According to DFT (r2SCAN), ordered Mg0.25Zn0.75O in Pmn2_1 (temperature: 300 K) has a median free path (heat carriers) of 140 nm, a median speed (heat carriers) of 2.8 km/s and a median lifetime (heat carriers) of 44 ps. At the r²SCAN+U level, Sn2MnZnO6 in R3 (temperature: 300 K) shows a median free path (heat carriers) of 49 nm, a median speed (heat carriers) of 3.2 km/s and a median lifetime (heat carriers) of 12 ps. According to r²SCAN+U, Mn3SiO4F2 in Pnma (temperature: 600 K) has a median free path (heat carriers) of 10 nm, a median speed (heat carriers) of 2.9 km/s and a median lifetime (heat carriers) of 2.8 ps. According to DFT (r2SCAN), Sr2AgB2O6 in C2/m (temperature: 300 K) has a median free path (heat carriers) of 9.7 nm, a median speed (heat carriers) of 2.4 km/s and a median lifetime (heat carriers) of 3.7 ps. At the r²SCAN+U+rVV10 level, Co2TeO3Cl2 in P2_1/m (temperature: 300 K) shows a median free path (heat carriers) of 24 nm, a median speed (heat carriers) of 2.3 km/s and a median lifetime (heat carriers) of 8.9 ps. According to r²SCAN+rVV10, Al2InAs3 in Cc (temperature: 300 K) has a median free path (heat carriers) of 360 nm, a median speed (heat carriers) of 2.6 km/s and a median lifetime (heat carriers) of 130 ps. At the DFT (r2SCAN) level, VZnO3F in P2_1/m (temperature: 300 K) shows a median free path (heat carriers) of 1.6 nm, a median speed (heat carriers) of 3.0 km/s and a median lifetime (heat carriers) of 0.59 ps. At the DFT (r2SCAN) level, Ba2Ta6O15(SeO3)2 in C2/m (at 300 K) shows a median free path (heat carriers) of 19 nm, a median speed (heat carriers) of 2.6 km/s and a median lifetime (heat carriers) of 6.5 ps. According to DFT (r2SCAN), ScNbPd2Sn2 in Pmn21 (at 600 K) has a median free path (heat carriers) of 43 nm, a median speed (heat carriers) of 2.5 km/s and a median lifetime (heat carriers) of 14 ps. According to DFT (r2SCAN), MgBa3Sb2O9 in P-3m1 (temperature: 300 K) has a median free path (heat carriers) of 45 nm, a median speed (heat carriers) of 3.3 km/s and a median lifetime (heat carriers) of 13 ps. According to r²SCAN+rVV10, lithium tellurite (Li2TeO3) in C2/c (temperature: 600 K) has a median free path (heat carriers) of 11 nm, a median speed (heat carriers) of 2.3 km/s and a median lifetime (heat carriers) of 4.9 ps. At the DFT (r2SCAN) level, Ga2ZnGeN4 in I-42m (temperature: 300 K) shows a median free path (heat carriers) of 330 nm, a median speed (heat carriers) of 4.3 km/s and a median lifetime (heat carriers) of 70 ps. According to DFT (r2SCAN), MgCaGeO4 olivine (temperature: 600 K) has a median free path (heat carriers) of 18 nm, a median speed (heat carriers) of 3.5 km/s and a median lifetime (heat carriers) of 4.5 ps. At the DFT (r2SCAN) level, BiCoTi in F-43m (temperature: 300 K) shows a median free path (heat carriers) of 89 nm, a median speed (heat carriers) of 2.2 km/s and a median lifetime (heat carriers) of 38 ps. At the r²SCAN+rVV10 level, ordered InSb0.75As0.25 in P-43m (temperature: 600 K) shows a median free path (heat carriers) of 94 nm, a median speed (heat carriers) of 1.9 km/s and a median lifetime (heat carriers) of 53 ps. According to DFT (r2SCAN), RuBiS in P2_1/c (temperature: 300 K) has a median free path (heat carriers) of 270 nm, a median speed (heat carriers) of 2.7 km/s and a median lifetime (heat carriers) of 84 ps.